Relaxed structures from a DFT study of Zn on Hf's site near the interface of amorphous HfO2 on amorphous InGa3Zn2O8

They can include metastable forms and reference structures, such as a clean host or a free molecule. Learned potentials proposed many of the starting structures, and made any amorphous part.

A periodic cell (Ga30Hf39In10O160Zn21, charge +2), relaxed in r2SCAN:
260
Lattice="11 0 0 0 11 0 0 0 25.96" pbc="T T T"
O 6.292 8.382 0.017
Ga 0.859 4.827 0.215
O 0.609 1.323 0.374
Ga 1.814 9.341 0.547
O 4.523 5.73 0.73
O 4.289 10.978 0.654
O 0.486 8.082 0.856
O 3.45 8.444 0.899
Zn 4.761 1.882 0.977
O 10.276 5.827 0.968
In 9.72 2.426 1.09
O 7.678 9.942 1.332
Zn 7.264 0.832 1.718
O 1.847 5.51 1.68
O 7.186 5.856 1.705
Zn 7.091 7.95 1.77
In 9.818 9.787 1.806
O 1.077 10.371 1.928
Ga 1.413 1.3 2.111
O 6.227 2.602 2.148
Zn 5.725 4.558 2.076
Ga 4.517 9.762 2.078
O 3.168 2.029 2.169
Ga 0.535 6.769 2.281
O 8.998 7.78 2.319
O 9.338 0.824 2.439
O 0.599 3.048 2.372
Ga 8.907 5.589 2.526
In 3.494 6.757 2.46
O 8.878 3.703 2.554
Zn 2.652 3.84 2.702
O 5.261 8.074 2.838
O 5.798 0.055 2.973
O 1.741 7.855 3.153
O 4.271 4.882 3.374
O 3.384 10.162 3.476
O 10.599 5.801 3.565
Zn 4.073 1.012 3.691
Zn 7.562 2.825 3.65
Ga 1.538 9.667 3.711
Ga 0.199 4.076 3.894
O 1.197 0.757 4.037
O 10.333 9.615 3.951
O 8.176 6.037 4.273
In 10.109 0.776 4.466
In 9.076 7.936 4.484
Ga 6.769 10.644 4.467
O 1.931 4.284 4.566
Ga 5.486 7.86 4.694
O 7.125 8.881 4.692
O 3.519 6.902 4.842
O 8.04 0.992 4.884
O 10.28 2.939 5.009
O 6.647 3.507 5.161
Ga 3.511 5.053 5.165
O 3.696 1.981 5.25
Ga 7.244 5.169 5.553
O 1.677 9.351 5.574
O 5.903 6.399 5.699
O 5.904 0.28 5.963
In 1.921 1.216 5.998
Ga 2.808 8.042 6.081
Zn 5.066 2.88 6.192
O 4.624 8.698 6.318
O 9.765 7.895 6.441
O 10.842 0.299 6.492
Ga 7.505 1.163 6.726
Zn 0.07 9.287 6.658
Ga 10.466 3.377 6.779
O 4.096 4.515 6.849
Ga 4.794 10.385 7.09
O 10.611 5.136 7.187
O 1.052 2.588 7.339
O 8.001 5.167 7.252
O 3.106 0.058 7.382
Zn 5.67 7.211 7.389
O 9.079 2.312 7.519
O 6.319 2.311 7.618
Ga 9.202 6.57 7.585
O 2.115 7.395 7.651
O 8.337 10.773 7.707
Ga 9.974 0.624 8.123
Zn 1.017 5.84 8.176
O 7.415 7.607 8.206
O 0.541 9.768 8.582
O 5.822 10.404 8.613
In 7.713 3.62 8.693
Ga 4.253 4.663 8.783
Ga 7.529 9.401 8.768
O 4.611 6.677 8.902
Ga 2.285 10.361 8.881
Zn 1.826 2.586 9.018
O 3.857 2.823 9.147
Zn 5.564 1.516 9.199
O 10.316 6.827 9.153
Ga 2.913 7.398 9.387
O 2.446 5.433 9.515
O 3.539 9.18 9.536
O 6.035 4.635 9.562
O 10.105 0.993 9.915
Ga 10.842 8.647 9.915
O 9.063 9.21 9.881
O 2.052 0.756 10.013
O 7.247 1.99 10.126
In 6.437 6.65 10.142
O 8.856 4.219 10.358
O 6.557 8.872 10.487
Ga 9.661 5.837 10.627
O 1.438 7.768 10.568
Ga 4.964 9.875 10.588
O 4.926 0.707 10.768
O 1.342 3.159 10.79
Ga 8.538 0.947 10.944
Zn 0.579 0.327 11.147
In 3.407 2.079 11.202
O 8.277 6.861 11.175
Ga 1.968 4.913 11.343
O 3.653 4.133 11.65
Ga 8.18 8.759 11.561
Zn 7.452 3.474 11.713
O 0.063 5.263 11.665
O 0.077 9.524 11.74
O 5.28 6.692 11.897
In 10.576 3.088 12.066
O 8.423 10.539 12.09
O 8.75 2.188 12.284
O 4.574 9.406 12.344
Ga 4.892 5.069 12.545
Ga 1.121 8.081 12.465
O 2.126 6.339 12.808
O 3.074 1.061 12.948
O 0.207 1.151 12.879
O 6.256 3.966 13.07
Zn 5.787 8.126 13.147
O 7.678 8.282 13.305
Zn 9.92 10.596 13.347
O 1.313 3.658 13.443
O 10.605 7.381 13.38
Zn 3.511 10.26 13.597
O 9.729 4.195 13.827
Hf 0.259 5.505 13.856
O 2.124 8.666 14.002
Hf 1.74 1.879 14.176
O 4.282 5.27 14.346
Zn 8.989 7.578 14.563
Hf 3.135 6.944 14.663
Zn 7.067 0.918 14.937
O 4.903 7.955 14.891
O 8.55 10.831 14.873
O 5.527 1.973 14.989
O 10.954 10.413 15.019
Hf 5.582 3.976 15.142
O 5.758 10.546 15.282
O 2.814 10.875 15.326
O 1.625 5.717 15.358
O 8.374 2.261 15.468
O 3.069 2.591 15.62
O 7.163 5.107 15.621
O 10.013 6.021 15.587
O 0.543 1.843 15.847
Hf 8.995 4.203 15.757
Hf 9.807 0.85 16.142
O 7.92 7.978 16.136
Hf 1.377 9.46 16.095
Hf 4.369 0.846 16.311
Hf 6.061 8.83 16.431
O 2.589 7.749 16.545
O 10.869 8.106 16.781
O 10.88 4.058 16.939
O 5.325 4.014 17.131
Hf 0.6 6.212 17.066
Hf 1.741 2.97 17.205
O 5.375 7.233 17.572
O 4.585 9.805 17.575
O 9.894 10.413 17.579
O 5.875 1.195 17.669
O 8.382 4.335 17.71
Hf 6.759 5.622 17.841
Hf 8.999 8.527 17.805
O 1.928 10.22 17.817
O 9.445 1.863 17.921
O 3.386 1.85 17.985
O 2.082 4.83 18.01
O 7.256 9.657 17.998
Hf 3.559 8.113 18.386
O 0.919 1.832 18.693
O 8.134 6.867 18.704
Hf 5.212 2.853 18.848
Hf 9.991 3.664 18.876
O 10.676 5.755 18.864
O 1.584 7.528 18.966
Hf 6.426 0.04 19.334
Hf 10.061 0.486 19.287
Hf 2.592 0.476 19.383
O 6.014 4.779 19.476
O 10.062 8.415 19.577
O 3.769 6.474 19.668
O 6.884 2.118 19.82
Hf 1.732 5.636 19.919
O 4.593 0.933 20.032
O 3.23 9.445 20.025
O 8.776 4.536 20.229
O 0.727 10.77 20.226
O 8.35 10.837 20.168
O 0.651 3.952 20.343
O 4.114 3.446 20.45
Hf 9.409 6.486 20.443
O 9.764 2.134 20.515
Hf 0.873 8.755 20.533
O 6.117 9.761 20.962
O 2.309 1.617 21.155
Hf 4.707 5.329 21.187
Hf 7.619 3.255 21.321
O 0.366 6.775 21.268
O 8.018 7.674 21.329
Hf 0.505 2.341 21.537
O 2.627 5.586 21.743
Hf 8.09 9.614 21.833
Hf 4.33 9.035 21.853
Hf 4.165 2.011 22.019
O 6.607 4.887 22.005
O 5.269 7.181 22.015
O 10.244 9.44 21.962
O 2.259 8.421 22.115
O 6.192 2.137 22.509
O 9.107 5.677 22.451
O 4.162 10.949 22.511
O 4.212 3.98 22.911
Hf 7.221 6.651 22.946
O 8.663 2.815 22.995
O 0.44 3.494 23.146
Hf 1.609 6.75 23.084
O 0.395 0.94 23.233
O 7.211 8.684 23.518
O 8.656 10.762 23.5
Hf 10.657 10.15 23.759
Hf 9.615 4.399 23.92
O 3.149 1.712 24.025
O 0.325 8.196 23.985
O 4.275 8.912 24
Hf 7.072 2.183 24.407
O 3.091 6.36 24.408
O 0.305 5.785 24.533
O 5.789 5.958 24.467
Hf 3.9 10.852 24.549
O 6.045 0.295 24.66
Hf 1.243 2.179 24.66
O 8.496 6.495 24.724
Hf 4.118 4.474 24.8
O 1.903 10.277 24.943
O 8.017 3.882 25.135
Hf 7.484 9.963 25.143
Hf 4.626 7.45 25.345
O 5.402 2.993 25.405
Hf 10.181 7.343 25.408
O 10.658 3.49 25.54
O 2.315 3.813 25.484
O 9.582 9.404 25.513
Zn 7.174 5.457 25.811
O 8.16 1.222 25.904

A periodic cell (Ga30Hf39In10O160Zn21, charge +3, net moment 1 μB), relaxed in r2SCAN:
260
Lattice="11 0 0 0 11 0 0 0 25.96" pbc="T T T"
O 6.314 8.379 0.032
Ga 0.862 4.819 0.227
O 0.606 1.314 0.382
Ga 1.818 9.335 0.556
O 4.523 5.722 0.719
O 4.295 10.976 0.652
O 0.462 8.099 0.882
O 3.456 8.436 0.892
Zn 4.749 1.886 0.975
O 10.274 5.826 0.977
In 9.73 2.416 1.104
O 7.65 9.949 1.315
Zn 7.243 0.847 1.718
O 1.85 5.513 1.679
O 7.187 5.852 1.7
Zn 7.085 7.919 1.772
In 9.846 9.772 1.804
O 1.097 10.373 1.935
Ga 1.419 1.303 2.12
O 6.224 2.599 2.142
Zn 5.728 4.552 2.087
Ga 4.522 9.764 2.078
O 3.17 2.032 2.17
Ga 0.548 6.767 2.294
O 8.965 7.806 2.309
O 9.317 0.791 2.429
O 0.593 3.048 2.373
Ga 8.906 5.573 2.531
In 3.502 6.758 2.463
O 8.87 3.692 2.553
Zn 2.66 3.839 2.716
O 5.27 8.079 2.832
O 5.815 0.061 2.962
O 1.756 7.861 3.147
O 4.277 4.892 3.373
O 3.402 10.167 3.484
O 10.591 5.809 3.565
Zn 4.08 1.018 3.702
Zn 7.557 2.825 3.662
Ga 1.553 9.672 3.717
Ga 0.199 4.08 3.897
O 10.331 9.607 3.948
O 1.192 0.76 4.037
O 8.166 6.045 4.261
In 10.105 0.771 4.47
In 9.066 7.94 4.492
Ga 6.772 10.656 4.471
O 1.927 4.311 4.558
Ga 5.478 7.875 4.697
O 7.12 8.893 4.695
O 3.525 6.917 4.84
O 8.036 1.014 4.871
O 10.279 2.946 5.011
O 3.678 2.017 5.233
O 6.636 3.517 5.161
Ga 3.508 5.068 5.167
Ga 7.237 5.178 5.549
O 1.672 9.352 5.572
O 5.905 6.415 5.698
O 5.885 0.312 5.942
In 1.913 1.25 5.997
Ga 2.807 8.05 6.085
Zn 5.047 2.897 6.194
O 4.62 8.715 6.316
O 10.837 0.311 6.49
O 9.752 7.908 6.45
Ga 7.49 1.202 6.712
Zn 0.068 9.294 6.659
Ga 10.45 3.395 6.782
O 4.085 4.536 6.85
Ga 4.782 10.41 7.075
O 7.996 5.177 7.244
O 10.597 5.154 7.201
O 1.04 2.614 7.34
O 3.095 0.082 7.372
Zn 5.652 7.21 7.39
O 9.062 2.333 7.521
O 6.304 2.335 7.618
Ga 9.191 6.58 7.596
O 2.103 7.405 7.648
O 8.319 10.791 7.66
Ga 9.952 0.635 8.112
Zn 1.018 5.842 8.171
O 7.402 7.608 8.215
O 0.545 9.774 8.573
O 5.812 10.432 8.595
In 7.689 3.647 8.694
Ga 7.506 9.424 8.715
Ga 4.233 4.675 8.785
O 4.596 6.702 8.906
Ga 2.281 10.381 8.873
Zn 1.807 2.591 9.022
O 3.848 2.823 9.14
Zn 5.545 1.546 9.195
O 10.276 6.846 9.184
Ga 2.905 7.42 9.385
O 6.009 4.66 9.549
O 2.439 5.438 9.502
O 3.535 9.204 9.531
O 9.058 9.263 9.815
O 10.088 0.998 9.905
Ga 10.842 8.658 9.903
O 2.039 0.765 10.018
O 7.229 2.01 10.123
In 6.425 6.666 10.14
O 8.761 4.316 10.377
O 6.546 8.886 10.461
O 1.438 7.773 10.564
Ga 4.956 9.893 10.586
Ga 9.646 5.879 10.677
O 4.932 0.73 10.767
O 1.329 3.172 10.794
Ga 8.521 0.955 10.932
Zn 0.559 0.322 11.14
In 3.389 2.088 11.204
Ga 1.96 4.932 11.325
O 8.27 6.943 11.257
Ga 8.188 8.854 11.465
O 3.64 4.142 11.629
Zn 7.457 3.506 11.743
O 0.055 5.268 11.668
O 0.035 9.51 11.719
O 5.288 6.674 11.893
In 10.592 3.082 12.094
O 8.365 10.563 12.104
O 8.756 2.203 12.251
O 4.592 9.424 12.339
Ga 4.883 5.053 12.537
Ga 1.115 8.092 12.462
O 2.115 6.343 12.801
O 0.215 1.141 12.883
O 3.086 1.075 12.952
O 6.241 3.96 13.087
Zn 5.738 8.1 13.142
O 7.706 8.15 13.235
Zn 9.927 10.619 13.336
O 10.614 7.384 13.4
O 1.293 3.646 13.468
Zn 3.523 10.267 13.604
O 9.693 4.226 13.797
Hf 0.26 5.491 13.856
O 2.12 8.673 14
Hf 1.758 1.864 14.191
O 4.247 5.258 14.323
Zn 9.114 7.607 14.64
Hf 3.133 6.941 14.651
Zn 7.089 0.904 14.883
O 4.918 7.926 14.898
O 8.555 10.75 14.894
O 5.542 1.978 14.989
O 10.959 10.382 15.026
Hf 5.524 3.96 15.148
O 5.759 10.527 15.277
O 8.443 2.24 15.435
O 1.634 5.708 15.356
O 2.811 10.891 15.355
O 3.074 2.62 15.626
O 7.125 5.093 15.628
O 10.03 5.987 15.602
Hf 8.957 4.187 15.728
O 0.564 1.799 15.867
Hf 9.807 0.822 16.13
O 7.935 8.001 16.101
Hf 1.382 9.458 16.079
Hf 4.405 0.844 16.295
Hf 6.075 8.851 16.417
O 2.587 7.749 16.528
O 10.876 8.083 16.787
O 10.87 4.024 16.949
Hf 0.584 6.178 17.037
O 5.304 4.024 17.149
Hf 1.739 2.935 17.203
O 5.34 7.269 17.601
O 4.614 9.856 17.57
O 9.936 10.392 17.591
O 5.892 1.208 17.682
O 8.355 4.324 17.701
Hf 6.742 5.629 17.821
Hf 9.018 8.521 17.807
O 9.438 1.836 17.927
O 2.007 10.067 17.879
O 3.388 1.825 17.985
O 2.084 4.806 18.011
O 7.273 9.653 17.996
Hf 3.532 8.245 18.323
O 0.932 1.762 18.696
O 8.141 6.857 18.679
Hf 5.208 2.845 18.847
Hf 9.946 3.644 18.853
O 10.689 5.736 18.872
O 1.648 7.495 19.045
Hf 6.442 0.042 19.328
Hf 10.082 0.472 19.284
Hf 2.603 0.459 19.393
O 5.975 4.822 19.476
O 3.853 6.474 19.636
O 10.076 8.389 19.584
O 6.888 2.125 19.829
Hf 1.68 5.558 19.892
O 4.601 0.931 20.043
O 3.28 9.439 20.063
O 8.754 4.529 20.221
O 0.738 10.748 20.249
O 8.363 10.825 20.168
O 0.629 3.912 20.35
Hf 9.409 6.468 20.443
O 9.744 2.122 20.526
O 4.109 3.439 20.452
Hf 0.881 8.735 20.55
O 6.135 9.761 20.968
O 2.31 1.605 21.165
Hf 4.774 5.278 21.226
Hf 7.672 3.205 21.338
O 0.363 6.738 21.294
O 8.026 7.656 21.327
Hf 0.494 2.297 21.555
O 2.716 5.709 21.636
Hf 8.104 9.599 21.824
Hf 4.365 9.032 21.861
Hf 4.168 1.994 22.017
O 6.643 4.846 22.029
O 5.294 7.161 22.008
O 10.252 9.41 21.979
O 2.254 8.439 22.142
O 6.2 2.138 22.518
O 9.116 5.652 22.453
O 4.177 10.944 22.519
O 4.192 3.989 22.905
Hf 7.239 6.636 22.949
O 8.695 2.775 23.024
O 0.463 3.485 23.144
Hf 1.604 6.772 23.083
O 0.393 0.929 23.246
O 7.211 8.672 23.513
O 8.662 10.753 23.493
Hf 10.665 10.136 23.77
Hf 9.63 4.385 23.927
O 3.154 1.707 24.029
O 0.347 8.185 24.01
O 4.293 8.906 24.009
Hf 7.07 2.174 24.411
O 3.1 6.355 24.39
O 0.312 5.778 24.542
O 5.799 5.953 24.466
Hf 3.897 10.845 24.554
O 6.047 0.29 24.654
Hf 1.25 2.17 24.671
O 8.502 6.487 24.726
Hf 4.116 4.467 24.81
O 1.902 10.27 24.949
O 8.027 3.866 25.141
Hf 7.488 9.96 25.112
Hf 4.631 7.437 25.341
O 5.404 2.989 25.399
Hf 10.181 7.327 25.422
O 10.666 3.482 25.547
O 2.32 3.805 25.493
O 9.577 9.396 25.515
Zn 7.178 5.437 25.809
O 8.149 1.196 25.923

A periodic cell (Ga30Hf39In10O160Zn21, charge +1, net moment 1 μB), relaxed in r2SCAN:
260
Lattice="11 0 0 0 11 0 0 0 25.96" pbc="T T T"
O 6.268 8.375 0.017
Ga 0.843 4.817 0.218
O 0.6 1.317 0.377
Ga 1.8 9.338 0.549
O 4.504 5.722 0.739
O 4.266 10.974 0.66
O 0.48 8.072 0.843
O 3.436 8.437 0.908
Zn 4.75 1.877 0.977
O 10.259 5.819 0.969
In 9.704 2.425 1.085
O 7.675 9.941 1.325
Zn 7.258 0.834 1.705
O 1.827 5.509 1.682
O 7.171 5.852 1.707
Zn 7.077 7.949 1.774
In 9.796 9.79 1.803
O 1.059 10.366 1.93
Ga 1.401 1.298 2.109
O 6.209 2.607 2.146
Zn 5.704 4.558 2.072
Ga 4.502 9.759 2.081
O 3.155 2.027 2.169
Ga 0.511 6.772 2.276
O 9.005 7.779 2.321
O 9.338 0.829 2.438
O 0.591 3.049 2.364
Ga 8.89 5.593 2.521
In 3.473 6.757 2.462
O 8.881 3.706 2.561
Zn 2.637 3.837 2.704
O 5.247 8.073 2.843
O 5.779 0.052 2.967
O 1.717 7.853 3.157
O 4.25 4.885 3.379
O 3.367 10.16 3.481
Zn 7.54 2.837 3.632
O 10.582 5.806 3.568
Zn 4.062 1.011 3.691
Ga 1.522 9.667 3.711
Ga 0.175 4.078 3.876
O 1.186 0.765 4.038
O 10.319 9.626 3.961
O 8.161 6.051 4.268
In 10.099 0.786 4.462
In 9.073 7.941 4.481
Ga 6.764 10.652 4.45
O 1.903 4.287 4.569
Ga 5.478 7.87 4.692
O 7.119 8.891 4.697
O 3.504 6.908 4.845
O 8.029 1.008 4.867
O 10.273 2.949 5.013
O 3.682 2.004 5.237
O 6.638 3.52 5.152
Ga 3.479 5.058 5.16
Ga 7.233 5.18 5.544
O 1.661 9.355 5.575
O 5.898 6.416 5.703
O 5.886 0.301 5.936
In 1.91 1.25 5.991
Ga 2.797 8.051 6.079
Zn 5.048 2.905 6.18
O 4.612 8.713 6.311
O 9.752 7.911 6.449
O 10.838 0.319 6.496
Ga 7.481 1.196 6.697
Zn 0.058 9.307 6.661
Ga 10.46 3.404 6.776
O 4.075 4.538 6.845
Ga 4.784 10.407 7.068
O 8.003 5.18 7.237
O 10.607 5.159 7.207
O 1.044 2.616 7.341
O 3.099 0.081 7.371
Zn 5.654 7.225 7.388
O 9.069 2.344 7.514
O 6.307 2.337 7.598
Ga 9.2 6.58 7.592
O 2.115 7.405 7.654
O 8.322 10.801 7.662
Ga 9.947 0.66 8.107
Zn 1.024 5.85 8.183
O 7.41 7.61 8.215
O 0.567 9.762 8.574
O 5.82 10.413 8.582
In 7.691 3.645 8.681
Ga 7.515 9.428 8.715
Ga 4.235 4.679 8.777
O 4.606 6.711 8.906
Ga 2.294 10.385 8.876
Zn 1.814 2.603 9.023
O 3.844 2.84 9.137
Zn 5.554 1.543 9.184
O 10.293 6.851 9.182
Ga 2.916 7.425 9.389
O 6.015 4.668 9.535
O 2.449 5.445 9.509
O 3.542 9.208 9.549
O 9.075 9.263 9.809
O 10.097 1.002 9.899
Ga 10.861 8.66 9.908
O 2.04 0.774 10.012
O 7.247 2.022 10.106
In 6.442 6.672 10.134
O 8.771 4.335 10.352
O 6.567 8.898 10.461
O 1.453 7.767 10.572
Ga 4.97 9.9 10.599
O 4.925 0.729 10.75
Ga 9.665 5.884 10.678
O 1.337 3.181 10.797
Ga 8.534 0.982 10.937
Zn 0.562 0.324 11.136
In 3.402 2.09 11.199
O 8.287 6.952 11.246
Ga 1.973 4.937 11.339
Ga 8.209 8.867 11.465
O 3.654 4.144 11.633
Zn 7.468 3.51 11.713
O 0.067 5.276 11.679
O 0.056 9.509 11.719
O 5.3 6.689 11.881
In 10.605 3.099 12.112
O 8.395 10.577 12.1
O 8.772 2.225 12.254
O 4.638 9.43 12.352
Ga 4.89 5.072 12.531
Ga 1.143 8.094 12.473
O 2.139 6.341 12.81
O 3.095 1.077 12.948
O 0.227 1.151 12.871
O 6.275 4.005 13.059
Zn 5.776 8.097 13.15
O 7.742 8.146 13.224
O 10.641 7.385 13.403
Zn 9.938 10.639 13.358
O 1.323 3.653 13.471
Zn 3.581 10.275 13.617
O 9.742 4.227 13.819
Hf 0.3 5.504 13.885
O 2.161 8.673 14
Hf 1.759 1.859 14.185
O 4.291 5.283 14.327
Zn 9.133 7.591 14.638
Hf 3.178 6.968 14.68
O 5.584 2.013 14.929
O 4.957 7.947 14.896
O 8.579 10.749 14.913
Zn 7.102 0.887 14.952
O 0.023 10.414 15.018
Hf 5.598 4 15.13
O 2.871 10.905 15.344
O 1.669 5.739 15.383
O 5.723 10.539 15.379
O 8.472 2.233 15.451
O 3.093 2.638 15.596
O 7.191 5.096 15.628
O 10.06 5.996 15.617
Hf 9.017 4.176 15.758
O 0.58 1.827 15.863
O 7.953 8.005 16.074
Hf 1.434 9.471 16.1
Hf 9.846 0.815 16.152
Hf 4.394 0.982 16.241
Hf 6.097 8.827 16.482
O 2.691 7.789 16.554
O 10.928 8.097 16.753
O 10.895 4.033 16.951
O 5.342 3.978 17.124
Hf 0.621 6.192 17.088
Hf 1.754 2.969 17.211
O 5.409 7.165 17.543
O 5.864 1.192 17.649
O 9.986 10.38 17.589
O 8.394 4.288 17.71
Hf 9.068 8.501 17.779
O 2.022 10.21 17.817
O 9.45 1.815 17.939
Hf 6.771 5.578 17.851
O 4.802 9.711 17.917
O 3.393 1.853 17.963
O 2.095 4.824 18.025
O 7.37 9.653 17.955
Hf 3.604 8.063 18.436
O 0.94 1.844 18.701
O 8.159 6.847 18.664
Hf 5.213 2.826 18.86
Hf 9.995 3.627 18.879
O 10.677 5.729 18.869
O 1.592 7.497 18.96
Hf 10.002 0.433 19.316
Hf 6.334 10.933 19.264
Hf 2.574 0.474 19.37
O 6.023 4.739 19.488
O 10.078 8.395 19.565
O 3.783 6.449 19.691
O 6.854 2.068 19.824
Hf 1.729 5.614 19.938
O 4.555 0.912 20.026
O 3.15 9.408 20.078
O 8.287 10.79 20.15
O 8.779 4.513 20.235
O 0.707 10.757 20.208
O 0.64 3.936 20.358
Hf 9.409 6.471 20.438
O 9.749 2.103 20.522
O 4.097 3.429 20.454
Hf 0.903 8.743 20.527
O 6.07 9.712 20.95
O 2.292 1.596 21.177
Hf 4.699 5.302 21.207
Hf 7.598 3.224 21.3
O 0.363 6.765 21.262
O 7.998 7.653 21.311
Hf 0.492 2.317 21.54
O 2.611 5.567 21.76
Hf 8.05 9.593 21.821
Hf 4.301 9.013 21.872
O 10.211 9.44 21.94
Hf 4.152 1.989 22.018
O 6.604 4.867 22.011
O 5.249 7.156 22.034
O 2.233 8.406 22.156
O 6.179 2.118 22.51
O 9.109 5.681 22.453
O 4.156 10.933 22.52
O 4.203 3.959 22.917
Hf 7.208 6.637 22.944
O 8.65 2.805 22.982
O 0.429 3.479 23.146
Hf 1.588 6.728 23.092
O 0.372 0.925 23.239
O 7.184 8.666 23.513
O 8.624 10.746 23.489
Hf 10.618 10.135 23.74
Hf 9.604 4.384 23.907
O 3.136 1.699 24.03
O 0.284 8.18 23.97
O 4.254 8.901 24.013
Hf 7.065 2.177 24.403
O 3.073 6.346 24.416
O 0.287 5.773 24.54
O 5.772 5.941 24.473
Hf 3.887 10.842 24.556
O 6.032 0.288 24.675
Hf 1.23 2.165 24.661
O 8.473 6.497 24.725
Hf 4.105 4.461 24.801
O 1.894 10.267 24.946
O 8.004 3.882 25.119
Hf 7.464 9.947 25.146
O 5.392 2.986 25.406
Hf 10.16 7.337 25.407
Hf 4.613 7.436 25.351
O 10.643 3.482 25.535
O 2.3 3.801 25.488
O 9.564 9.396 25.505
Zn 7.164 5.45 25.814
O 8.163 1.232 25.891
